Simulation summary

K2NiVS4 (space group Fddd); r2SCAN+rVV10; maximum spin moment within an atomic sphere: 0.75 Bohr magnetons
Zr3Fe2 (space group P4/mmm); r2SCAN; maximum spin moment within an atomic sphere: 1.66 Bohr magnetons